DFT results

Compound & Symmetry & Functional & DOS at E$_F$ [per eV per atom] \\
\hline
orthorhombic Ca$_3$P & Pnma & r²SCAN+rVV10 & 0.27 \\
tetragonal Y$_2$Pd$_4$SnGe$_3$ & P$\bar{4}$m2 & r²SCAN & 0.52 \\
tetragonal La$_4$Pd$_3$Bi$_8$ & P$\bar{4}$m2 & r²SCAN+rVV10 & 0.64 \\
orthorhombic Ba$_2$HfAs$_3$ & Cmcm & r²SCAN+rVV10 & 0.17 \\